We ran r2SCAN on Hf2Ti5In5 (No. 12) and found that its largest sphere-integrated spin magnetisation is 0.96 Bohr magnetons. We ran r²SCAN+rVV10 on K2NiVS4 (Fddd) and found that its largest sphere-integrated spin magnetisation is 0.75 Bohr magnetons.